First-principles data

According to r2SCAN+rVV10, the reaction Ge-O + CH3OH → Ge-OCH3 + H-O of one molecule with one Ge-O bond in a-GeO2 (at one 1.77 Å bond picked for a low transition state, with the attacked Ge bonded to 4 O, and the leaving O to 2 Ge at an angle of 124° to the bond) (remark: a learned potential made the glass; other bonds change too) has a zero-point correction ΔE_ZPE for the intact molecule adjacent to the bond before reaction (vs. isolated molecule and pristine glass) of 0.08 eV.